Computed values

Within r2SCAN+rVV10, the reaction Mo(C6H6)2 → C12H11Mo* + H* (by C-H scission) at a full inhibitor layer of bis(dimethylamino)dimethylsilane (bound by SiMe2(NMe2)2 → SiC6H17N2* + ½ H2; 2.0 per nm²) on clean (110) facet of Mo (1.54 nm² cell) (remark: an unconfirmed saddle; the inhibitors move aside, over an unknown barrier) is found to have a Bader atomic charge of the Mo atom taking part in the reaction, at the transition state of 0.25 e, a Bader atomic charge of the C atom taking part in the reaction, at the transition state of -0.29 e and a Bader atomic charge of the H atom taking part in the reaction, at the transition state of -0.14 e.